[hybrid DFT (HSE06)] GaNdO3 [Pnma] (remark: 4f levels left out): calculated E_gap = 5.60 eV; vs measured: band gap = 3.8 eV (single crystal)
[hybrid DFT (HSE06)] ScOF [P42/m]: calculated E_gap = 6.54 eV
[r2SCANh] TaTi8Si15O47N [P1]: calculated density = 3.44 g/cc, decomposition energy (negative if stable) = 45 meV per atom
[DFT (r2SCAN)] BaCs2SiO4 [Cmce], (001) facet: surface energy per unit area = 0.44 J m-2
[DFT (r2SCAN)] GaIr2 [C2/m]: total magnetic moment per atom = 0.00 μ_B/atom
[HSE06+D3] ZnCl2 [P-3m1]: formation energy from the elements = -1.33 eV per atom; vs measured: ZnCl2 (phase not stated): formation enthalpy = -420 kJ/mol, or -1.45 eV/atom
[r2SCAN+rVV10] CsTbTeCl2 [Pnma], (101) surface, against: Si (remark: 4f levels left out): ionization energy (IE) calculated with a semilocal XC functional = 4.69 eV, electron affinity χ from a semilocal functional = 2.58 eV
[DFT (r2SCAN)] PdTi4Te8 [C2/m]: shear modulus of elasticity = 25 GPa, Young's modulus E = 64 GPa
[r2SCAN+rVV10] Ir4BaSb12 [Im-3]: bulk elastic modulus = 102 GPa
[DFT (r2SCAN)] Ta11O2 [P1], (101) surface: surface energy per unit area = 2.26 J m-2
[DFT (r2SCAN)] CoSnGe [F-43m], interstitial H: binding energy of an extra hydrogen atom to the host lattice = -0.60 eV, volume change on inserting one H atom = 3.8 Å^3, total magnetic moment of the cell with one extra H atom relative to the pristine cell = 0.00 Bohr magnetons
[RPBE] Ni2LiGe2 [P-3m1], (11-20) facet: Ead of H using RPBE = -0.07 eV, OH adsorption energy (RPBE) = -0.38 eV, RPBE adsorption energy of H relative to that of OH = 0.31 eV
[DFT (r2SCAN)] Zn3N2 [C2/m]: calculated density = 6.01 g/cc, decomposition energy (negative if stable) = 37 meV per atom, cohesive energy (E_coh) = 2.79 eV per atom; vs measured: Zn3N2 (cubic D5_3 type, Ia-3): density = 6.22 g/cm³
[DD-r2SCANH with spin-orbit coupling] W2Y3SbO12 [P2]: offset of the lowest direct gap above the band gap computed with DD-r²SCANH = 0.09 eV
[r2SCAN+rVV10] AlCoTe [C2/m]: bulk elastic modulus = 38 GPa
[DFT (r2SCAN)] tetragonal scheelite VBiO4 [I41/a]: acceptor ionisation energy in the hydrogen-like model = 6.3 meV, acceptor Bohr radius = 14.8 Å, Eb (hydrogenic donor) = 6.6 meV, effective donor Bohr radius aD = 13.8 Å, static permittivity εs in the screened Coulomb potential of a point charge = 74.0
[hybrid DFT (HSE06)] Li20Sr10GeSi8O40 [P1]: calculated band gap in the presence of spin-orbit coupling = 5.29 eV, calculated density = 3.60 g/cc, decomposition energy (negative if stable) = 64 meV per atom
[DFT (r2SCAN)] Ca2Gd3Bi3TeO13 [C2/m] (remark: the magnetic order is undecided): maximum on-site magnetic moment = 6.87 Bohr magnetons, μ0M = 0.00 T, min(E_non-FM) − EFM = -2 meV per magnetic atom
[r2SCAN, against HSE06's band edges] Be7Si7B2As16 [P-4], hydrogen in an interstitial position: acceptor level above the VBM = 0.89 eV, deepest defect transition level, from the nearer of the VBM and CBM = 0.63 eV, H⁺ interstitial formation energy at the valence band edge = 1.53 eV
[DFT (r2SCAN)] CuTl2AsO4 [P21]: mean atomic volume = 17.7 Å3/atom
[hybrid DFT (HSE06)] Nb2Ti2Ba3O12 [R3m]: calculated E_gap = 3.95 eV
[r2SCAN+rVV10] Ta4AlCuTe4 [P422]: formation energy from the elements = -0.33 eV per atom
[DFT (r2SCAN)] HfCuRbSeS2 [Cmcm]: calculated density = 5.48 g/cc, decomposition energy (negative if stable) = 14 meV per atom, cohesive energy (E_coh) = 4.65 eV per atom
[DFT (r2SCAN)] In2Sn4Te [P-3m1]: mean atomic volume = 35.7 Å3/atom
[r2SCAN+rVV10] V3F14 [P21/c] (remark: the magnetic order is undecided): maximum on-site magnetic moment = 0.71 Bohr magnetons, μ0M = 0.05 T, min(E_non-FM) − EFM = 0.0 meV per magnetic atom
[DFT (r2SCAN)] Ti5RbN6 [P-3m1]: calculated density = 5.22 g/cc, decomposition energy (negative if stable) = 39 meV per atom, cohesive energy (E_coh) = 6.04 eV per atom, Fermi-level density of states = 0.30 per eV per atom
[DFT (r2SCAN)] ZnMg15S16 [Cmm2]: calculated density = 2.18 g/cc, decomposition energy (negative if stable) = 32 meV per atom, cohesive energy (E_coh) = 3.93 eV per atom
[r2SCANh] Mg5Zn21Ga2Se28 [Cm]: formation energy from the elements = -0.95 eV per atom
[r2SCAN+rVV10] Hf2Si2SbTe [P4/nmm]: calculated density = 8.80 g/cc, decomposition energy (negative if stable) = 13 meV per atom, cohesive energy (E_coh) = 5.40 eV per atom, Fermi-level density of states = 0.19 per eV per atom
[DFT (PBEsol)] IrRuLaSi2 [I-4m2], (103) facet: surface energy per unit area = 1.82 J m-2
[DFT (PBEsol)] KBaMg2AgAs3 [P63mc]: bulk elastic modulus = 38 GPa
[DFT (r2SCAN)] Sn5Pt8Rh15 [R-3m]: mean atomic volume = 15.2 Å3/atom